Computed values

B19 IrW in Pmma, (100) facet, film thickness 6.7 Å
functional: DFT-r2SCAN
surface energy: 2.9 J/m²

VGe2 in P6222, (0001) facet, film thickness 10.9 Å
functional: DFT-r2SCAN
remark: doubtful: it includes the strain energy of another functional's geometry
surface energy: 1.4 J/m²

MnPS3, neutral missing Mn atom (VMn) in a sheet, periodic cell with 30 atoms
functional: HSE03
remark: not the ground state; doubtful: the step to a band edge, which was taken from another method's bands, may not hold here
electron affinity: 6.1 eV

CdZnHg3SeTe4 in Cm
functional: DFT-PBEsol
volume: 33 Å³ per atom

InSc2N3 in P-3m1, O incorporated on the N sublattice (ON) (next to 3 In and 3 Sc), 1 out of 12
functional: MACE-MPA-0+D3(BJ) (machine-learned potential)
substitution energy: -2.9 eV

NiPtSi2 in Pmn21
functional: DFT-PBEsol
density of states within about 0.2 eV of the Fermi level: 0.291 states/eV per atom

CdZnO2 in Cmmm
functional: BLYP+D3
volume: 15 Å³ per atom

Li2CaSi in P4/mmm, (110) surface, 10.0 Å film
functional: DFT-PBE
surface energy: 0.4 J/m²